Simulation summary

FeCoPd2 (Cm)
functional: DFT (r2SCAN)
formation energy per atom: -0.07 eV/atom

cubic Cs₂InCrCl₆ (Fm3̄m)
functional: r2SCAN+U+rVV10
formation energy per atom: -1.74 eV/atom

tetragonal Ca₄In₃Ge (P4/mmm)
functional: DFT (r2SCAN)
formation energy per atom: -0.57 eV/atom

half-Heusler ScNiBi
functional: DFT (r2SCAN)
formation energy per atom: -0.70 eV/atom

hexagonal Rb₃IF₈ (P6₃mc)
functional: DFT (r2SCAN)
formation energy per atom: -2.38 eV/atom

monoclinic Na₃NpHf₂N₆ (C2/m)
functional: DFT (r2SCAN)
formation energy per atom: -1.22 eV/atom

tetragonal MgMnRh₄Al₂ (P4/mmm)
functional: DFT (r2SCAN)
formation energy per atom: -0.88 eV/atom

CaCu5-type YNi₅
functional: DFT (r2SCAN)
formation energy per atom: -0.29 eV/atom
measured: formation enthalpy -204 kJ/mol, or -0.353 eV/atom (298 K, aluminium solution calorimetry)

Cs2AgCuBr4 (Fddd)
functional: r2SCAN+rVV10
formation energy per atom: -1.20 eV/atom

rhombohedral Y₄Ir₂Zn (R3̄m)
functional: DFT (r2SCAN)
formation energy per atom: -0.70 eV/atom

orthorhombic BaPdAl₄ (Cmcm)
functional: DFT (r2SCAN)
formation energy per atom: -0.38 eV/atom

triclinic ytterbium selenite fluoride (Yb(SeO₃)F) (P1̄)
functional: DFT (r2SCAN)
formation energy per atom: -2.37 eV/atom

orthorhombic LaEu₃V₄O₁₆ (C222)
functional: DFT (r2SCAN)
formation energy per atom: -3.05 eV/atom

triclinic Li₂SnP₂O₇ (P1̄)
functional: DFT (r2SCAN)
formation energy per atom: -2.29 eV/atom

tetragonal La₃Ag₂In (P4/mmm)
functional: DFT (r2SCAN)
formation energy per atom: -0.39 eV/atom

CaIn2TiO6 (R3)
functional: DFT (r2SCAN)
formation energy per atom: -2.55 eV/atom

tetragonal Li₂BaAs₂ (I4/mmm)
functional: DFT (r2SCAN)
formation energy per atom: -1.03 eV/atom

rhombohedral LaPd₄ZnAl₂ (R3̄m)
functional: DFT (r2SCAN)
formation energy per atom: -0.81 eV/atom

triclinic AgMnBr₅ (P1)
functional: r2SCAN+U+rVV10
formation energy per atom: -0.56 eV/atom

Sr2TaNb4O9 (P4/mmm)
functional: DFT (r2SCAN)
formation energy per atom: -2.82 eV/atom

trigonal LaScPt₂Sn₂ (P3̄m1)
functional: DFT (r2SCAN)
formation energy per atom: -1.11 eV/atom

monoclinic Hf₂Zr₃NbN₆ (C2/m)
functional: DFT (r2SCAN)
formation energy per atom: -1.80 eV/atom

tetragonal SrNiRhSb₂ (P4/nmm)
functional: DFT (r2SCAN)
formation energy per atom: -0.69 eV/atom

trigonal Sr₃Mn₂Cu₂Sb₄ (P3̄m1)
functional: r2SCAN+rVV10
formation energy per atom: -0.75 eV/atom